{"compound": "TiN(111), with a full layer of O in the places of the next N, and H on one O in three", "system": "surface O atom (bonded to 3 Ti, and to Hf of the adsorbate; 0.1 Å above the adsorbate-free surface's top heavy atom) beside intact adsorbed HfF4, coverage 1.08 per nm²", "method": "r²SCAN on r²SCAN+rVV10 geometries", "remark": "an idealized termination", "Bader charge on O in the ground state [e]": -1.35, "Q_Bader of O (final state, incl. core-hole charge) [e]": -0.85}
{"compound": "neutral F atom interacting with a neutral In atom in vacuum", "system": "lowest-energy state found, zero impact parameter, as a function of c.m. collision energy", "method": "scalar-relativistic r²SCAN", "remark": "not checked against measurements", "internuclear separation at closest approach for E = 1 eV [Å]": 1.470, "internuclear separation at closest approach for E = 3 eV [Å]": 1.426, "internuclear separation at closest approach for E = 10 eV [Å]": 1.321, "internuclear separation at closest approach for E = 30 eV [Å]": 1.163, "internuclear separation at closest approach for E = 100 eV [Å]": 0.924, "internuclear separation at closest approach for E = 300 eV [Å]": 0.693}
{"compound": "Cu", "space_group": "Fm-3m", "system": "Pb impurity on the (100) surface, unreconstructed vicinal (9 -1 1) surface, steps along [011], terrace width 11.4 Å, one Pb per 7.6 Å of step length, Pb substituting for a surface-layer Cu atom at the foot of the step", "method": "PBEsol", "Δz above the unrelaxed step-edge atoms [Å]": -0.56, "lateral distance from the unrelaxed step edge (positive towards the lower terrace) [Å]": 1.92, "nearest Pb–Cu separation [Å]": 2.50}
{"compound": "Si", "system": "v_Si-B_Si pair, charge -1, spin 1, about C3v symmetry, nucleus: Si with 4 Si at 2.36 to 2.37 Å, 2.37 Å from the atom with the most spin, mean of 6 alike", "method": "PBEsol on HSE06 geometries", "spin density integrated over the atom's Voronoi cell [electrons]": 0.047}